Calculated properties

formula  symmetry  system  method  remark  ⁹¹Zr isotropic hyperfine coupling constant [MHz]
HZO  Pc  pair made of Y substituting for Hf and Mg substituting for Hf (Y_Hf–Mg_Hf), polar orthorhombic phase, Hf and Zr in alternate (001) planes, charge 0, spin 1/2, about C1 symmetry, nucleus: Zr with 7 O at 2.06 to 2.27 Å, 2.1 Å from the atom with the most spin  r²SCAN on HSE06 geometries  a lower, rearranged state exists; the isotropic part is numerically unsure by about 3 MHz; the isotropic part lacks core polarization; in a test radical the isotropic part was over 25% off the all-electron value  8.55
baddeleyite (zirconia)  -  pair made of Ga substituting for Zr and C substituting for O (Ga_Zr–C_O), charge +2, spin 1/2, on the O site with 3 Zr at a mean 2.09 Å, about C1 symmetry, nucleus: Zr with 7 O at 2.05 to 2.30 Å, 3.47 Å from the atom with the most spin  DD-PBE0 on HSE06 geometries  the isotropic part is numerically unsure by about 3 MHz; the isotropic part lacks core polarization  -13.6